Crystal  Space group  Case  Method  Remark  Result
VCu3Se2Te2  Cmm2, #35  phosphorus at the tellurium position, 1 out of 8  LDA  doubtful: it includes the strain energy of another functional's geometry  substitution energy 0.50 eV
Ag3Nb  Fm-3m, #225  -  r²SCAN  -  DOS within ~0.4 eV of E_F 0.516 states/eV per atom; Hill shear modulus 34.83 GPa; modulus of elasticity (Hill average) 96.48 GPa; mixing enthalpy (reference states: Nb and Ag, both in space group Im-3m) 369.3 meV/atom; Poisson's ratio (Voigt–Reuss–Hill average) 0.385
Ga3PtBa  I4mm, #107  (100) facet, 13.4 Å slab  PBEsol  -  E_vac − E_F 3.55 eV
Ni5ZrSi  P4/mmm, #123  neutral silicon interstitial, supercell of 28 atoms  r²SCAN  -  DOS within ~0.4 eV of E_F 0.435 states/eV per atom
MoYO3  Pnma, #62  (001) facet, 10.4 Å slab  r²SCAN  not the ground state  total magnetic moment per atom 0.60 μB/atom
Cu4PdAg3Hf4  I4mm, #107  -  HSE06  -  atomic volume 16.7 Å^3/atom
MoP  I41md  (110) surface, 7.9 Å film  PBEsol  -  E_vac − E_F 4.48 eV
FeNi3  P4/mmm, #123  (110) facet, 3.5 Å slab  HSE06  -  DOS within ~0.2 eV of E_F 0.168 states/eV per atom; near-E_F spin polarization 69.91 %; maximum local spin moment 3.350 Bohr magnetons
Al5In3P6As2  Pm, #6  hafnium at the indium position (site 2 of 3), 1 out of 6  PBEsol  -  substitution energy 0.36 eV
CdMgS2  Pmc21, #26  neutral magnesium-on-cadmium antisite defect, supercell of 32 atoms  HSE06  -  mean outward relaxation of the nearest neighbours around the defect -0.080 Å; largest displacement magnitude among host-lattice atoms 0.087 Å
Sc2PAs  R-3m, #166  nitrogen at the phosphorus position, 1 out of 13  optPBE-vdW  doubtful: it includes the strain energy of another functional's geometry  substitution energy 0.62 eV
AlPd3Sr2Si4  P-4m2, #115  neutral silicon-on-palladium antisite defect (5-fold site), supercell of 30 atoms  HSE06  -  DOS within ~0.4 eV of E_F 0.279 states/eV per atom
Mn4Al3  I4/mmm  (101) surface, 8.4 Å film  PBEsol  -  E_vac − E_F 4.24 eV
PdHfSb  Pnma, #62  (010) facet, 8.7 Å slab  r²SCAN  -  surface energy σ 1.20 J/m²
Au2Pt  P-3m1, #164  (11-20) facet, 7.1 Å slab  HSE06  -  E_vac − E_F 4.96 eV
Sn3In  P63/mmc, #194  (0001) facet, 10.9 Å slab  optPBE-vdW  -  E_vac − E_F 4.22 eV